Within PET-OMAD-S (machine-learned potential), AgKCl$_{2}$ in P4/mmm (remark: doubtful: the cell and its end members may not have kept one structure) is found to have an alloy formation enthalpy from the Fm$\bar{3}$m parent compounds AgCl and KCl of 84.50 meV/atom.